Computed values

| compound | case | functional | remark | energy relative to the wurtzite phase [meV per formula unit] |
|---|---|---|---|---|
| Si-doped rocksalt Al0.75Sc0.25N with Si on 6.25% of cation sites and charge-compensating cation vacancies on 2.08% | stress-free, one quasi-random Al32Sc12Si3N48 cell | DFT-PBEsol | the same calculation in r2SCAN+rVV10 missed its lab check | 95.3 |
| Al0.75Sc0.25N, layered hexagonal, buckling suppressed by constraint, B dopant on 12.5% of cation sites | stress-free, one quasi-random Al30Sc12B6N48 cell | DFT-PBEsol | not checked against measurements | 162.6 |
| AlN, layered hexagonal, buckling suppressed by constraint, Sc dopant on 33.3% of cation sites | stress-free, one quasi-random Al32Sc16N48 cell | HSE06 on r2SCAN+rVV10 geometries | not checked against measurements | 74.1 |
| GaN, layered hexagonal, buckling suppressed by constraint, In dopant on 25% of cation sites | stress-free, one quasi-random Ga36In12N48 cell | DFT (LDA) | not checked against measurements | 440.3 |
| GaN, layered hexagonal, buckling suppressed by constraint, In dopant on 16.7% of cation sites | stress-free, one quasi-random Ga40In8N48 cell | HSE06 on r2SCAN+rVV10 geometries | not checked against measurements | 461.7 |
| zinc blende ZnO co-doped with 4.17% Li and 4.17% In on the cation sites | stress-free, one quasi-random Zn44Li2In2O48 cell | DFT-PBEsol | not checked against measurements | 23.3 |
| zinc blende Al0.75Sc0.25N with P on 8.33% of the anion sites | stress-free, one quasi-random Al36Sc12P4N44 cell | HSE06 on r2SCAN+rVV10 geometries | not checked against measurements | 111.0 |
| Mg-Hf co-doped h-BN-like AlN (16.7% Mg, 16.7% Hf of cation sites), constrained to be planar | stress-free, one quasi-random Al32Mg8Hf8N48 cell | DFT-PBEsol | not checked against measurements | 62.8 |
| layered hexagonal (held flat) Al0.75Sc0.25N with Si on 18.8% of the cation sites and compensating vacancies on 6.25% of the cation sites | stress-free, one quasi-random Al24Sc12Si9N48 cell | r2SCAN+rVV10 | not checked against measurements | 128.6 |
| h-BN-like bulk GaN (layers kept flat) with 41.7 cat.% Sc filling consecutive basal planes one at a time | stress-free, Ga28Sc20N48 cell | DFT (r2SCAN) | not checked against measurements | 160.5 |
| GaN, layered hexagonal, buckling suppressed by constraint, Lu dopant on 33.3% of cation sites | stress-free, one quasi-random Ga32Lu16N48 cell | DFT (LDA) | not checked against measurements | 221.9 |
| layered hexagonal (held flat) GaN with Mg on 12.5% of the cation sites and Hf on 12.5% of the cation sites | stress-free, one quasi-random Ga36Mg6Hf6N48 cell | r2SCAN+rVV10 | not checked against measurements | 276.4 |
| zinc blende GaN co-doped with 8.33% Sr and 8.33% Zr on the cation sites | stress-free, one quasi-random Ga40Sr4Zr4N48 cell | HSE06 on r2SCAN+rVV10 geometries | not checked against measurements | 34.6 |
| zinc blende GaN co-doped with 16.7% Zn and 16.7% Ti on the cation sites | stress-free, one quasi-random Ga32Zn8Ti8N48 cell | r2SCAN+rVV10 | not checked against measurements | 0.9 |
| zincblende Al0.67Sc0.33N with 2.08% of the cations replaced by Be and 2.08% of the anions by O | stress-free, one quasi-random Al31Sc16BeN47O cell | HSE06 on r2SCAN+rVV10 geometries | not checked against measurements | 109.0 |
| (Mg, Zr)-codoped GaN in the rocksalt structure (4.17% and 4.17% of cation sites, respectively) | stress-free, one quasi-random Ga44Mg2Zr2N48 cell | DFT (LDA) | the same calculation in r2SCAN+rVV10 missed its lab check | 739.5 |
| sphalerite-structure AlN:La (8.33 at.% of cations) | stress-free, one quasi-random Al44La4N48 cell | DFT (r2SCAN) | not checked against measurements | 13.3 |
| halite-type AlN with gallium replacing 33.3% of the host cations | stress-free, one quasi-random Al32Ga16N48 cell | DFT (r2SCAN) | the same calculation in r2SCAN+rVV10 missed its lab check | 586.0 |
| GaN, layered hexagonal, buckling suppressed by constraint, Gd dopant on 50% of cation sites | stress-free, one quasi-random Ga24Gd24N48 cell | HSE06 on r2SCAN+rVV10 geometries | not checked against measurements | 175.2 |
| co-substituted layered hexagonal AlN (no buckling allowed) with Mg at a cation fraction of 8.33% and O at an anion fraction of 8.33% | stress-free, one quasi-random Al44Mg4N44O4 cell | DFT (LDA) | not checked against measurements | 144.8 |
| Zn-Ta co-doped h-BN-like AlN (8.33% Zn, 4.17% Ta of cation sites), constrained to be planar | stress-free, one quasi-random Al42Zn4Ta2N48 cell | DFT (r2SCAN) | not checked against measurements | 219.7 |
| zinc blende AlN with Ca on 4.17% of the cation sites and O on 4.17% of the anion sites | stress-free, one quasi-random Al46Ca2N46O2 cell | DFT-PBEsol | not checked against measurements | 52.3 |
| sphalerite-structure AlN:Ga (50 at.% of cations) | stress-free, one quasi-random Al24Ga24N48 cell | DFT (LDA) | not checked against measurements | 21.2 |
| halite-type AlN with indium replacing 41.7% of the host cations | stress-free, one quasi-random Al28In20N48 cell | DFT (r2SCAN) | the same calculation in r2SCAN+rVV10 missed its lab check | 583.1 |